Calculated properties

Ag diffusion along the coincidence interface of Cu(111) with Ta-terminated WC-type TaN(0001), matched at 4:3 surface cells, rotated by 30°, TaN strained by -0.6% and -0.6% / RPBE (remark: the same calculation in r2SCAN missed its lab check; an idealized interface) / excess energy of Ag on a substitutional site over the most favorable Ag configuration there 0.00 eV / energy difference between the substitutional Ag–vacancy pair on Cu sites and the most stable state of Ag there 0.34 eV
silver diffusion in the Cu lattice / RPBE (remark: the same calculation in r2SCAN missed its lab check) / excess energy of Ag on a substitutional site over the most favorable Ag configuration there 0.00 eV / energy difference between the substitutional Ag–vacancy pair on Cu sites and the most stable state of Ag there 0.88 eV
silver interfacial diffusion at the coincidence-lattice interface of Ru(0001) against Ti-terminated TiN(111), coincidence-site match of 16:13 surface cells, θ = 13.9°, TiN strain 0.3%, 0.3% / DFT-r2SCAN (remark: this method missed its lab check; an idealized interface) / excess energy of Ag on a substitutional site over the most favorable Ag configuration there 0.00 eV / energy difference between the substitutional Ag–vacancy pair on Ru sites and the most stable state of Ag there 1.40 eV